Simulation summary

When Rh₂ScCa in P4/mmm is calculated with r2SCAN, the number of electrons in occupied 3d states per Sc atom is 1.7, the occupied Sc 3d band centre relative to EF is -2.37 eV, the number of electrons in occupied 4d states per Rh atom is 8.7 and the occupied Rh 4d band centre relative to EF is -2.10 eV.

We ran r2SCAN on Ag3Au3In in P63/m and found that its number of electrons in occupied 5p states per In atom is 2.6 and its occupied In 5p band centre relative to EF is -3.54 eV.

We ran r2SCAN on GaIn₂Au₄Ba₂ in I4/mmm and found that its number of electrons in occupied 5p states per In atom is 2.3, its occupied In 5p band centre relative to EF is -3.04 eV, its number of electrons in occupied 4s states per Ga atom is 1.3, its occupied Ga 4s band centre relative to EF is -6.83 eV, its number of electrons in occupied 4p states per Ga atom is 2.7 and its occupied Ga 4p band centre relative to EF is -3.18 eV.

We ran r²SCAN+rVV10 on U₂Tl₃LiSe₆ in C2/m and found that its number of electrons in occupied 6s states per Tl atom is 1.9, its occupied Tl 6s band centre relative to EF is -5.10 eV, its number of electrons in occupied 6p states per Tl atom is 0.9, its number of electrons in occupied 6d states per U atom is 2.4, its number of electrons in occupied 5f states per U atom is 2.9 and its occupied U 5f band centre relative to EF is -1.00 eV.

When VPd4Ag in Pmmm is calculated with r2SCAN, the number of electrons in occupied 3d states per V atom is 3.7, the occupied V 3d band centre relative to EF is -1.88 eV, the number of electrons in occupied 4d states per Pd atom is 9.3, the occupied Pd 4d band centre relative to EF is -2.79 eV, the number of electrons in occupied 4d states per Ag atom is 9.8 and the occupied Ag 4d band centre relative to EF is -4.48 eV.

We ran r²SCAN+rVV10 on C₈H₁₀KNO₆S in P1̄ and found that its number of electrons in occupied 3p states per K atom is 6.0, its VBM-referenced center of mass of the occupied K 3p partial DOS is -11.72 eV, its number of electrons in occupied 2p states per C atom is 2.7, its VBM-referenced center of mass of the occupied C 2p partial DOS is -4.90 eV, its number of electrons in occupied 2p states per O atom is 4.8 and its VBM-referenced center of mass of the occupied O 2p partial DOS is -3.86 eV.

When ZnZr₆N in P1̄ is calculated with r2SCAN, the number of electrons in occupied 4d states per Zr atom is 3.0, the occupied Zr 4d band centre relative to EF is -1.54 eV, the number of electrons in occupied 3d states per Zn atom is 9.9, the occupied Zn 3d band centre relative to EF is -7.25 eV, the number of electrons in occupied 2p states per N atom is 4.1 and the occupied N 2p band centre relative to EF is -4.84 eV.

When Y₇SbSe₅ in Cmcm is calculated with r²SCAN+rVV10, the number of electrons in occupied 4d states per Y atom is 2.2, the number of electrons in occupied 5s states per Sb atom is 1.5, the occupied Sb 5s band centre relative to EF is -9.95 eV, the number of electrons in occupied 5p states per Sb atom is 3.8, the occupied Sb 5p band centre relative to EF is -3.19 eV and the number of electrons in occupied 4p states per Se atom is 4.6.

When Ta2NiAs in Amm2 is calculated with r2SCAN, the number of electrons in occupied 4p states per As atom is 3.7 and the occupied As 4p band centre relative to EF is -5.41 eV.

We ran r2SCAN on Na₆HCl₅ in C2/m and found that its number of electrons in occupied 1s states per H atom is 1.6, its VBM-referenced center of mass of the occupied H 1s partial DOS is -0.09 eV, its number of electrons in occupied 3p states per Cl atom is 5.8 and its VBM-referenced center of mass of the occupied Cl 3p partial DOS is -2.24 eV.

We ran r²SCAN+U+rVV10 on C₂H₉CoNO₇P₂ in P1̄ and found that its number of electrons in occupied 2p states per N atom is 4.3, its VBM-referenced center of mass of the occupied N 2p partial DOS is -7.21 eV, its number of electrons in occupied 1s states per H atom is 0.5, its VBM-referenced center of mass of the occupied H 1s partial DOS is -6.55 eV, its number of electrons in occupied 3d states per Co atom is 7.2 and its VBM-referenced center of mass of the occupied Co 3d partial DOS is -2.18 eV.

We ran r2SCAN on TaSnGaO₆ in P3̄1c and found that its number of electrons in occupied 4s states per Ga atom is 0.5, its VBM-referenced center of mass of the occupied Ga 4s partial DOS is -5.85 eV, its number of electrons in occupied 4p states per Ga atom is 0.7, its VBM-referenced center of mass of the occupied Ga 4p partial DOS is -3.73 eV, its number of electrons in occupied 5s states per Sn atom is 0.6 and its VBM-referenced center of mass of the occupied Sn 5s partial DOS is -6.65 eV.